First-principles data

* orthorhombic Al4PSb3 [Pmm2, #25], +1% biaxial strain in the (001) plane: PBEsol average electron effective mass 0.20 m0
* Rb4SnS4 [P-43m], on the lattice of Cs4SnS4: PET-MAD-S 1.6 (machine-learned potential) Hill shear modulus 8.16 GPa, Hill Young's modulus E_H 17.24 GPa, elastic modulus C11 17.31 GPa, elastic modulus C12 1.08 GPa, elastic modulus C44 8.18 GPa, ν_H 0.057
* WMoTe4 [Cm], +2% biaxial strain in the (100) plane, other dimensions held: rev-vdW-DF2 strain energy E_s 9.024 meV per atom, average in-plane stress (σ_xx + σ_yy)/2 (tensile > 0) 2.886 GPa
* monoclinic GeO2 (germania) [C2/c, #15]: PBEsol+D3 (remark: doubtful) m_h* (harmonic average over directions) 4.180 m0